DFT results

When the neutral potassium vacancy (V_{K}) (9-fold site) in orthorhombic K3Ag2F7 in #68 (periodic cell with 24 atoms) is calculated with DFT (PBEsol), the density of states within about 0.4 eV of the Fermi level is 0.231 states/eV per atom.
When Zn substituting for Al (site 1 of 2) in TiCoAl in P63/mmc (1 in 12) is calculated with r2SCAN+rVV10 (remark: doubtful: the average over energy may be far from the value at the Fermi level itself, and can even change the other way), the density of states within about 0.4 eV of the Fermi level is 0.365 states/eV per atom.